DFT results

At the HSE06 ΔSCF on r2SCAN+rVV10 geometries level, a C atom (in a molecule with no bond to the surface; bonded to 3 H and N; one of 4 alike) of intact adsorbed Hf(NEtMe)4 on CH$_{3}$-terminated amorphous SiO$_{2}$ (4.1 Si-CH$_{3}$ nm⁻²) (areal coverage of 0.69 per square nanometer) (remark: not checked against measurements; one small patch, and a learned potential made the glass) shows a core-level C 1s binding-energy shift (relative to C bonded to 3 H and N in gaseous Hf(NEtMe)4) of -0.67 eV.